Simulation summary

crystal & space group & system & method & remark & result \\
\hline
zincblende InP & - & Nb_In defect, net spin moment: 1 μB for charge +1, 2 μB for charge 0 & r2SCAN & such values missed their lab check & emission bandwidth at 0 K for electron capture by a center of charge +1 0.13 eV; PL FWHM (0 K, hole capture, initial charge 0) 0.13 eV \\
the reaction AlFI2* → AlFI* + I* on Al-terminated NiAl(100) & - & - & RPBE//rev-vdW-DF2 & this method puts whole depositions too far uphill & energy change of the surface reaction, each species adsorbed on its own -0.22 eV \\
one N atom on free-standing graphene with a six-atom hole (one ring) whose 6 rim atoms are replaced by O & - & - & transition-state theory on rev-vdW-DF2 on r2SCAN+rVV10 geometries & not checked against measurements; bonds of the sheet break open; only between two bound sites, not for getting free; leaving the opening costs more; rough, by a factor of ten or more; no tunnelling & common logarithm of the rate per second of passage over the barrier through the sheet, from where it lands, at 25 °C 6.5; common logarithm of the rate per second of passage over the barrier through the sheet, from where it lands, at 400 °C 10.1 \\
Rh & Fm-3m & N-N pair (interstitial N), 108-site supercell, 4.01 Å apart, sharing 1 host neighbour, each N beside 6 Rh & r2SCAN & not checked against measurements & binding energy Eb (positive values indicate an attractive interaction) -0.218 eV \\
Ag & Fm-3m, No. 225 & Sc impurity & optB86b-vdW on r2SCAN geometries & the same calculation in r2SCAN missed its lab check on differences between solutes & equilibrium vacancy-mechanism diffusion activation energy Q, measured from its lowest-energy site 1.59 eV \\
amorphous HfO2 with 6.7 OH per nm² & - & surface O atom (bonded to 2 Hf, and to N of the adsorbate; 2.2 Å below the adsorbate-free surface's top heavy atom) beside intact adsorbed NH, coverage 0.84 per nm² & r2SCAN+rVV10 & one small patch, and a learned potential made the glass; a bond of the surface opens & smallest bonded O–Hf distance 2.17 Å; O-Hf bond length (max) 2.22 Å; length of the O-N bond to the adsorbed species 1.45 Å \\
H-passivated Ge(111) surface with one H per top-layer Ge & - & ordered monolayer of the alkene C12H7F17 (Ge-H* + R-CH=CH2 → Ge-CH2CH2R*, R = 1H,1H,2H,2H-perfluorodecyl), 3.61 molecules/nm², 2 per cell & BEEF-vdW on rev-vdW-DF2 geometries & this kind of calculation missed its lab check; such changes were mostly too negative & surface-dipole contribution to the work function change on coating (vacuum-level step, no band bending) 0.98 eV \\
Ti2CN & I41/amd, No. 141 & vacancy-mediated bismuth diffusion, atomically ordered alloy, impurity substituting for titanium and paired with a vacant titanium site & r2SCAN & - & QTAIM (Bader) net atomic charge of Bi at the saddle point 1.57 e; Bi magnetic moment at the saddle point 0 μ_B; saddle-point relaxation volume 17.6 Å³; d_min(Bi-N) at the TS 2.19 Å; d_min(Bi-C) at the TS 2.25 Å \\
cubic BN & - & Si_B defect, net spin moment: 0 μB for charge +1, 1 μB for charge 0 & HSE06 & one charge is never the lowest (negative U); depends on the cell's size; such values missed their lab check & lattice relaxation energy in charge state +1, starting from the relaxed structure of charge state 0 0.26 eV; Huang-Rhys parameter for charge state +1, from the relaxed geometry of charge state 0 2.1; effective phonon energy at charge +1, +1/0 configuration coordinate 95 meV; lattice relaxation energy in charge state 0, starting from the relaxed structure of charge state +1 0.21 eV; Huang-Rhys parameter for charge state 0, from the relaxed geometry of charge state +1 1.8; effective phonon energy at charge 0, +1/0 configuration coordinate 67 meV \\
monoclinic ZrO2 & P21/c & Si on Zr's site next to Sr on Zr's site, charge -1, spin 1/2, about C1 symmetry, nucleus: Zr with 7 O at 2.07 to 2.28 Å, 2.17 Å from the atom with the most spin & HSE06 & this charge is never the stable one & atomic spin population (Voronoi partitioning) -0.001 electrons; site-projected net spin of s character (PAW sphere) -0.001 electrons; d-orbital spin population in the atom's PAW sphere -0.003 electrons \\
Ga-O bond-breaking step in wet etching of Ga2O3 (modeled by the GaF2(H2O)-OGa(OH)2(H2O) cluster) by liquid water & - & hydrolysis in pure water, 3 additional explicit water molecules & PBE0-D3(BJ)/SMD//B3LYP-D4 & this method missed its lab check; includes the metal's uptake of water; the metal may hold too few waters; forms with a further bridge, which can be much lower, were left out & ΔG of the product complex vs. separated reactants (25 °C) -9.1 kJ mol⁻¹ \\
Ge-substituted 2H-MoSe2 (P63/mmc, 2.08% of Se replaced, N_Ge = 6.7×10²⁰ cm⁻³) & - & layered bulk, periodic dopants (q = 0), undoped r2SCAN+rVV10 cell, w/o SOC & TASK on r2SCAN+rVV10 geometries & not checked against measurements; other states lie between the host-like edges & calculated Eg(doped) − Eg(undoped), taken between host-like band edges 0.089 eV \\
RhSi & Pnma, No. 62 & Cu_Si defect & r2SCAN & not checked against measurements & heat of solution of copper (references: bulk Cu and bulk Si) 2.50 eV \\
bare β-Ga2O3(010) & - & ordered monolayer of the alcohol C4H10O (R-OH → RO* + H*, R = butyl, H* on a surface anion), 1.46 molecules per nm², 1 per cell & rev-vdW-DF2 & this kind of calculation missed its lab check; such changes were mostly too negative; includes a rearrangement of the surface & surface-dipole contribution to the work function change on coating (vacuum-level step, no band bending) -0.17 eV \\
one hydrogen atom introduced into the amorphous Ta50C25N25 structure & - & in one cell, at the highest saddle of the easiest endless path, with nearby atoms Ta 1.80, Ta 1.84, C 1.85, Ta 2.19, Ta 2.25 Å away & r2SCAN & a learned potential made the glass & net Bader charge of the hydrogen atom -0.48 e; H partial volume (approx.) 1.9 Å³; maximum atomic displacement in the host (occurring for C) 0.16 Å \\
gas-phase formation of GeH3SiCl3 and H2 from GeH4 and SiHCl3 by silylation & - & - & CCSD(T)//ωB97X-D3(BJ) & not checked against measurements; its basis overbinds saddles with such heavy atoms, so the barrier is probably too low & H(TS) − H(separated reactants) at 298 K on the singlet (S = 0) surface 284.2 kJ mol⁻¹ \\
CH2NH2* → CH2NH* + H* on D0₂₃-ZrAl3(110), Al-terminated & - & - & RPBE//rev-vdW-DF2 & - & Ea from the adsorbed reactant 1.62 eV \\
Al8SbAs7 & F-43m & interstitial Mg, an ordered alloy, in the growth that favours it most, with chemical potentials relative to the elements of -0.5 eV for Mg & r2SCAN with HSE06 band edges & a lower state may be missing; not checked against measurements & ΔEf(q = +2) with the Fermi energy at the VBM -0.17 eV; defect formation energy at mid-gap 1.49 eV \\
the reaction IrCl3* → IrCl2* + Cl* on Si-terminated IrSi(011) (axes b < a < c) precovered with 7.6 Si per nm² & - & 1.57 nm² cell & rev-vdW-DF2 & this method missed its lab check on clean surfaces' barriers; an adsorbed state may be short-lived; it may split as it lands; no saddle, as the path falls straight to the products & E_max(proposed path) − E(adsorbed reactant) 0.06 eV \\
amorphous indium tin oxide (In:Sn = 5:1 in atomic ratio) with interstitial hydrogen & - & - & HSE06 (relaxed in HSE06) & a learned potential made the glass; probably too shallow; leaves out levels buried in the valence band & σ of the occupied KS level of H over sites, charge -1 0.21 eV \\
amorphous In-Ga-O with In:Ga = 1:5 & - & O atom (bonded to 4 Ga at 1.84 to 2.21 Å), sample 8, generated by quenching, no defect introduced & r2SCAN & such values missed their lab check; a learned potential made the glass & NQCC C_Q for ¹⁷O -2.13 MHz; EFG asymmetry parameter η 0.75 \\
amorphous InGaZnO_x (In/Ga/Zn molar ratio 1/2/1) & - & Ga atom (bonded to 5 O at 1.85 to 2.15 Å), sample 7, generated by quenching, no defect introduced & HSE06 on r2SCAN geometries & such values missed their lab check; a learned potential made the glass & ⁷¹Ga NMR quadrupolar coupling parameter C_Q -23.9 MHz \\
amorphous In-Zn oxide (In:Zn = 5:1) & - & In atom (bonded to 5 O; 3.49 Å from the defect) at interstitial H (charge -1; as H on metal; nearest metals In at 1.9 Å, In at 1.9 Å, In at 3.2 Å, In at 3.2 Å and In at 3.5 Å) & r2SCAN & not checked against measurements; a learned potential made the glass; usually not the lowest form at this charge; includes a lasting rearrangement of the glass; without the cell's charged background, about 0.2 eV higher per unit of positive charge; with the core hole its sign may differ & initial-state ΔBE(In 1s) vs. the In mean in the defect-free film 0.23 eV; initial-state chemical shift of the In 1s XPS binding energy from the same atom's defect-free value -0.05 eV \\
hydroxyl-terminated wurtzite ZnO(0001) with bridging OH at a surface density of 5.6 nm⁻² & - & surface O atom (bonded to H and Zn, and to Sn of the adsorbate; accepting an H bond from O, donating an H bond to O; 0.7 Å above the adsorbate-free surface's top heavy atom) beside the adsorbed product of the step O-Sn(iPr)(NMe2)2* + H2O → O-Sn(iPr)(NMe2)(OH)* + HNMe2 (earlier: Sn(iPr)(NMe2)3 binds at O-H and loses NMe2 as HNMe2), at a coverage of 0.92/nm² & HSE06 ΔSCF on r2SCAN+rVV10 geometries & its lab check passed, but had no case like this; the slab has an unscreened polarization field; the slab's own field lowers the top's lines by roughly 0.2 eV against the substrate's; the product may have lower forms & O 1s core-level binding energy (CLBE, from the surface's pre-adsorption vacuum level, aligned to one measured peak) 534.08 eV; O 1s binding energy shift relative to the substrate peak 0.97 eV \\
otherwise H-covered Si(110) & - & band of the Si-H stretch of SiH bonded to three Si (the lower in wavenumber of 2 such; one mode per cell) at the reacting site after the step GaCl3(g) → GaCl2* + Cl* (at two bonded surface atoms (bare Si and bare Si)), 1.3 nm² cell & rev-vdW-DF2 & the product may have lower forms & harmonic wavenumber 2054 cm^-1 \\
GaAs & F-43m & ordered alloy with Cd on 1 of 8 Ga sites, neutral Ga7CdAs8 cell of symmetry F-43m, in shear on (111) along [11-2], other stresses relaxed & PBEsol & - & true shear stress τ at γ = 21% 3.84 GPa; true shear stress τ at γ = 24.5% 4.16 GPa; true shear stress τ at γ = 28% 4.38 GPa; true shear stress τ at γ = 31.5% 4.45 GPa; true shear stress τ at γ = 35% 4.32 GPa \\
B substituting for Si at the (111)[1-10] Σ3 symmetric tilt grain boundary in fluorite-type NiSi2 & - & 0.88 nm² per solute atom & RPBE & not checked against measurements & Rice-Wang change in work of separation per solute atom, solute at its most stable site on either fracture surface (negative if embrittling) -0.24 eV \\
Rh(CH2CHCH2)(CO) adsorbed on Al/Rh-terminated RhAl(110) precovered with 4.9 AlCl per nm² & - & 1.01 nm² cell & r2SCAN+rVV10//rev-vdW-DF2 & the same calculation in rev-vdW-DF2 missed its lab check on clean surfaces; an adsorbed state may be short-lived & formation energy taking Rh(s), CH4(g), H2O(g) and H2(g) as the reference states 3.59 eV; shift in adsorption energy vs. the clean surface (positive if weaker) -0.23 eV \\
bare (0001) surface of α-Al2O3 & - & reaction Al* + 3 HCl(g) + 2 PEt3(g) → Al vacancy holding 3 H + AlCl3(PEt3)2(g) at a top Al atom (originally bonded to 3 O), 1.37 nm² surface cell & RPBE//r2SCAN+rVV10 & not checked against measurements & overall ΔE per removed atom -2.51 eV \\
C & Fd-3m & Al on C's site next to interstitial C, charge -2, Cs symmetry, local vibrational mode: the 5th highest of 5 found about its light atoms, mostly of atoms other than the defect's C & r2SCAN & the defect has a further local mode, which wasn't calculated & fraction of the mode's kinetic energy on a nearby C atom (3rd largest contribution among 3 such atoms) 0.03 \\
GaSe-type Ga2SeTe bilayer (upper layer Se-Ga-Ga-Te, lower layer Te-Ga-Ga-Se, from the bottom) sliding from AbbA BccB to AbbA CaaC stacking & - & stacking written from the bottom layer up, anion sites capitalized & LDA & not checked against measurements & FK-model line energy of a shear stacking boundary 0.777 eV/nm; tensile DW energy (FK model) 1.248 eV/nm; Frenkel–Kontorova width of a tensile-type domain wall 5.99 nm \\
amorphous SiO2 surface model (OH coverage = 4.1 nm⁻²) & - & band of the Si-O stretch of OH bonded to Hf and Si (one mode per cell) at the reacting site after the step O-H* + HfCl4 → O-HfCl3* + HCl, cell area 1.5 nm² & rev-vdW-DF2 & such values missed their lab check in r2SCAN+rVV10; one small patch, and a learned potential made the glass; the product may have lower forms & harmonic wavenumber 822 cm^-1 \\